DFT results

When a surface Pt atom (bonded to H and 9 Pt, and to 2 B of the adsorbate; 0.2 Å above the adsorbate-free surface's top heavy atom) beside reacted B2H6 (split into B2H3 (on Pt) and 3 × H (on Pt)) on uncovered (111) face of platinum (at a coverage of 0.94/nm²) is calculated with RPBE ΔSCF on r2SCAN+rVV10 geometries (remark: its lab check passed, but had no case like this; other products may be lower), the BE(Pt 4f7/2) relative to the Fermi edge with single-line experimental calibration is 72.00 eV and the platinum 4f7/2 core-electron binding energy shift (ΔCEBE) from the same level in the substrate is 0.94 eV.